Simulation summary

| crystal | space group | system | method | remark | result |
|---|---|---|---|---|---|
| Sc-doped monoclinic ZrO2 (P21/c) with 6.25% of cation sites doped, charge-compensating O vacancies on 1.56% of O sites and uncompensated O vacancies on a further 1.56% | - | zero stress, one Zr30Sc2O62 special quasirandom structure (SQS) | HSE06 hybrid DFT | not checked against measurements | mean strain-clamped static permittivity, electronic plus ionic 18.9; mean electronic dielectric constant 4.61; lowest principal static κ at fixed strain 16.4; intermediate principal static dielectric constant (strain-clamped) 19.5; largest principal static dielectric constant at fixed strain 20.9 |
| tetragonal RhLi4H5 | I4/mmm | at the r2SCAN equilibrium geometry | HSE06 hybrid DFT | - | ⟨v_F⟩ 7.49 ×10⁵ m/s |
| amorphous In-Ga-Zn oxide (In:Ga:Zn = 2:2:1) | - | Zn atom (bonded to 4 O at 1.89 to 2.02 Å), defect-free, quenched sample 4 | HSE06 on r²SCAN geometries | such values missed their lab check; a learned potential made the glass | ⁶⁷Zn C_Q -25.6 MHz |
| interstitial O in amorphous In-Ga-Zn oxide (In:Ga:Zn = 2:1:1) | - | charge -1, with O bonded to In at 2.25 Å, In at 2.26 Å, Zn at 2.35 Å | r2SCAN meta-GGA | a learned potential made the glass | Bader charge on that O atom -0.88 e |
| wurtzite AlN with Ca on 8.33% of the cation sites and Ge on 8.33% of the cation sites | - | stress-free, one quasi-random Al40Ca4Ge4N48 cell | r²SCAN+rVV10 | - | mean Born effective charge of nitrogen at right angles to the c axis -2.56 e; mean Z*_∥(N), parallel to c -2.70 e |
| amorphous In-Zn mixed oxide with a molar In-to-Zn ratio of 1:1 | - | O atom (bonded to 2 In and 1 Zn; 2.67 Å from the defect) at an O vacancy (charge +2; the missing O was bonded to 2 In and 1 Zn; nearest metals In at 2.0 Å, In at 2.1 Å, Zn at 2.8 Å, Zn at 3.3 Å and Zn at 3.5 Å) | LAK on r²SCAN geometries | such values missed their lab check; a learned potential made the glass | C_Q(¹⁷O) 4.48 MHz |
| N2O adsorbed on the hydroxylated bixbyite In2O3 (111) surface (3.4 bridging OH nm⁻²) | - | adsorbed as the whole molecule, 0.56 per square nanometre | HSE06-D3//r²SCAN+rVV10 | not checked against measurements | adsorbate binding energy E_b (more negative = stronger binding) -0.38 eV |
| Cu2O(100) model of the Cu native oxide, with 5.6 bridging OH sites per nm² | - | reaction O-H* + TiCl4 → O-TiCl3* + HCl, supercell area of 1.43 nm² | rev-vdW-DF2//r²SCAN+rVV10 | not checked against measurements; other bonds change too | ΔE, separated reactants → adsorbed products -1.20 eV; net reaction energy with reactants and products at infinite separation -0.69 eV; by-product desorption energy 0.51 eV |
| SiH2(NHtBu)2 adsorbed on bare Co(0001) | - | adsorbed as the whole molecule, 0.68 per square nanometre | r²SCAN+rVV10 | at best metastable, as a reacted form is lower in r2SCAN+rVV10 | shortest bond length between an Si atom of the adsorbate and an Co atom of the surface 2.25 Å; shortest bond length between an N atom of the adsorbate and an Co atom of the surface 2.21 Å; shortest bond length between an H atom of the adsorbate and an Co atom of the surface 1.57 Å; largest change in silicon-hydrogen bond length on adsorption 0.259 Å; largest change in silicon-nitrogen bond length on adsorption 0.082 Å; largest change in carbon-nitrogen bond length on adsorption 0.031 Å |
| elementary step CH3N(CH)CH2CN(CH)CH3* → CH3N(CH)CCH2* + CH3NCH* on CoAl(110) with mixed Al/Co termination | - | - | optB88-vdW//rev-vdW-DF2 | not checked against measurements | reaction energy at infinite separation of the adsorbed species -0.99 eV |
| amorphous Ta4N5 with one added Ti atom | - | relaxation started from the biggest holes in the network, averaged over sites | r2SCAN meta-GGA | this method missed its lab check; a learned potential made the glass; some hops end in hardly any well; single hops understate the barrier to diffusion | activation energy of the lowest-barrier elementary jump 1.66 eV; E_sol at the TS of the minimum-barrier hop (vs. bulk Ti) -0.06 eV |
| amorphous In-Ga-Zn oxide (In:Ga:Zn = 1:1:4) | - | 48 Zn atoms, defect-free, quenched sample 3 | r2SCAN meta-GGA | such values missed their lab check; a learned potential made the glass | average absolute nuclear quadrupole coupling constant C_Q of ⁶⁷Zn across all sites 18.3 MHz; magnitude of the ⁶⁷Zn quadrupole coupling constant C_Q averaged over the 40 atoms with 4 O nearest neighbors 18.5 MHz; magnitude of the ⁶⁷Zn quadrupole coupling constant C_Q averaged over the 7 atoms with 5 O nearest neighbors 17.4 MHz |
| third intermediate in the aqueous cleavage of the Si-O bond of SiF3-OGe(OH)3 (a cluster model of SiGe's oxide) by HF with H3O⁺ | - | 3 further explicit waters, etchant at 1 mol/L, its parts already together, associative path; at this point: adduct | ωB97M-V/SMD//B3LYP-D4 | - | Wiberg bond index of the Si–O bond to the leaving group 0.40; partial charge on the central Si from IAO population analysis 2.01 e; net atomic charge of the leaving O from IAO population analysis -0.79 e |
| Ru(chd) adsorbed on Ru(0001) precovered with 7.5 CO per nm² | - | 1.59 nm² cell, chd: 1,3-cyclohexadiene | RPBE//rev-vdW-DF2 | the same calculation in rev-vdW-DF2 missed its lab check on clean surfaces; the clean surface's cell may differ in width | change in adsorption energy relative to the clean surface (positive = weaker binding) 1.10 eV |
| alpha-aluminum(III) oxide | - | point defect Ce_Al, q = +1 | HSE06 hybrid DFT | - | Ce self-force constant along the softest principal axis 16.9 eV/Å²; on-site IFC of Ce (intermediate axis) 36.3 eV/Å²; largest eigenvalue of the on-site force-constant matrix of Ce 36.3 eV/Å² |
| oxidative reaction of CH3C(O)OOH with the Si–Si linkage of the silicon model cluster SiH2(OH)–Si(SiH3)3 in aqueous medium | - | stepwise oxidation mechanism, 3 additional explicit waters, etchant concentration 1 mol/L | LC-ωPBE-D3(BJ)/SMD//B3LYP-D4 | this method missed its lab check | Gibbs free energy of activation ΔG‡ at 25 °C for the greatest climb from the reactants or any previously reached minimum 94.9 kJ mol⁻¹; base-10 logarithm of the per-bond Eyring rate in s⁻¹ at 25 °C and an etchant concentration of 1 mol L⁻¹ -3.8 |
| O-covered Mo(110) (0.50 ML, threefold sites, 2×1) | - | O atom (bonded to S, and to Mo of the surface) of intact adsorbed MeSO3H, surface coverage 0.89 nm⁻² | PBEsol ΔSCF on r²SCAN+rVV10 geometries | its lab check passed, but had no case like this; at best metastable, as a reacted form is lower | E_B(O 1s) (E_F = 0, calibrated to one experimental line) 532.27 eV |
| the gas-phase reaction In(NEt2)3 + H2S → In(NEt2)2(SH) + HNEt2 | - | - | ωB97M-V | - | modulus of the imaginary harmonic frequency of the transition structure 225 1/cm; S-H distance of the breaking bond at the TS 1.432 Å; In-N distance of the breaking bond at the TS 2.122 Å; forming N-H bond length in the transition state 1.733 Å; forming In-S bond length in the transition state 2.864 Å |
| gas-phase dissociation SiMe3(NHMe) → SiMe2(NHMe) + CH3 | - | - | B2GP-PLYP-D3(BJ)//ωB97X-D3(BJ) | not checked against measurements | bond cleavage energy at 0 K 3.79 eV |
| gaseous SH(OMe) | - | name: hydrido(methoxo)sulfur | ωB97M-V without VV10//ωB97X-D3(BJ) | - | electric dipole moment 1.67 D |
| amorphous Ta36Si14N50 with one added Re atom | - | relaxation started from the biggest holes in the network, averaged over sites | PBEsol on r²SCAN geometries | not checked against measurements; a learned potential made the glass; the glass settled further at some sites | insertion energy relative to bulk Re 0.69 eV |
| 2H-stacked MoS2 (P63/mmc) in which tantalum substitutes for 4.17% of the molybdenum atoms (impurity density 7.7×10²⁰ cm⁻³) | - | bulk layered structure, periodically repeated neutral impurities, r2SCAN+rVV10 lattice of the pure host, spin-orbit coupling not included | LAK on r²SCAN+rVV10 geometries | not checked against measurements | depth of the Fermi level below the VBM (pristine host, same hole density, compensating jellium) 0.385 eV |
| the reaction Mo(CH3NCH2)* → Mo* + CH3NCH2* on Si-terminated Mo3Si(110) | - | - | rev-vdW-DF2 | this method missed its lab check | activation energy from the adsorbed reactant 1.09 eV |
| Ti-alloyed polar Pca2₁ Hf0.5Zr0.5O2 with Ti on 3.12% of cation sites | - | zero stress, one Zr16Hf15TiO64 SQS supercell, coherent switching path through the t-phase | r²SCAN+rVV10 | - | V_TS per cation 33.49 Å³; calculated band-gap energy (at the transition state) 3.71 eV |
| phosphosilicate glass (PSG) with P:Si = 1:8 (Si32P4O74 model) | - | reaction Si-O + NH3 → Si-NH2 + H-O of one molecule with one Si-O bond, reacted configuration for one typical 1.6 Å bond, starting first shell of attacked Si: 4 O, of departing O: 2 Si, starting angle at O 161° | r²SCAN+rVV10 | the glass is a bond-switching model; other bonds change too; the attacked bond doesn't fully break | r(Si_attacked–O_leaving) 1.86 Å; Si–N_mol distance at the attacked Si 1.88 Å; d(N_molecule–H_transferred) 3.20 Å; interatomic distance between the departing O and the migrating H 0.98 Å |
| third transition state in the aqueous cleavage of the Si-O bond of Si(OSiH3)2F-OSiH3 (a cluster model of SiO2) by water (helped by F⁻) | - | 3 further explicit waters, etchant at 1 mol/L, associative path; at this point: Si-O breaks and H transfer | ωB97M-V/SMD//B3LYP-D4 | - | Wiberg bond index of the Si–O bond to the leaving group 0.37; partial charge on the central Si from IAO population analysis 1.91 e; net atomic charge of the leaving O from IAO population analysis -0.90 e |
| the reaction SiClI2* → SiClI* + I* on Si-terminated C49-TiSi2(021) (axes a < c < b) | - | - | r²SCAN+rVV10//rev-vdW-DF2 | not checked against measurements; the surface itself rearranges; an adsorbate has partly split | reaction energy at infinite separation of the adsorbed species -0.78 eV |
| pristine Cu(111) | - | reaction SiMe3(NMe2) → SiMe3* + NMe2* (SiMe3(NMe2) = (dimethylamino)trimethylsilane), in-plane cell area 0.88 nm², pressure of the gas 10 Pa | transition-state theory on r²SCAN+rVV10 | this method missed its lab check on sticking probabilities; with estimated vibrations | log10 A (s⁻¹), reaction from the adsorbed state, 250 °C 13.2; log10 of the forward rate constant from the adsorbed state (s⁻¹) at 250 °C -3.5 |
| an O vacancy in amorphous In-Ga-Zn oxide (In:Ga:Zn = 2:3:1) | - | 174-atom sample no. 7 | DD-PBE0 | a learned potential made the glass; not checked against measurements; a lower path may be missing | long-range migration barrier from the lowest-energy site, charge state +2 1.69 eV |
| anatase titanium(IV) oxide | - | point defect N_O, charge 0, spin 1/2, about C2v symmetry, nucleus: O with 3 Ti at 1.92 to 1.99 Å, 3.12 Å from the atom with the most spin, mean of 2 alike | PBEsol on HSE06 geometries | this charge is never the stable one | ¹⁷O isotropic hyperfine coupling constant -0.55 MHz; uniaxial hyperfine constant b of the oxygen-17 nucleus (A∥ = a + 2b) -1.96 MHz; Voronoi spin population of the atom 0.013 electrons |
| Ga2O3 in the amorphous phase | - | Ga atom (neighbours O at 1.83, 1.89, 1.91 and 1.96 Å; nearest metal Ga at 3.00 Å; 1.88 Å from the defect) at an O vacancy (charge +1; the missing O was bonded to 3 Ga; nearest metals Ga at 1.6 Å, Ga at 1.9 Å, Ga at 2.3 Å, Ga at 3.0 Å and Ga at 3.7 Å) | LAK on r²SCAN geometries | a learned potential made the glass; this form is never the stable one in HSE06 | N_s↑ − N_s↓ in the atom's PAW sphere 0.017 electrons; p-orbital spin population in the atom's PAW sphere 0.021 electrons; on-site d spin population (PAW sphere) 0.011 electrons |
| low-density amorphous InGaZnO4 (5.24 g/cm³) | - | In atom (bonded to 5 O at 2.06 to 2.45 Å), quenched structure 1, no defects | HSE06 on r²SCAN geometries | such values missed their lab check, which had only other elements; a learned potential made the glass; the sign means little, as η is near 1 | nuclear quadrupole interaction constant C_Q(¹¹⁵In) -247 MHz |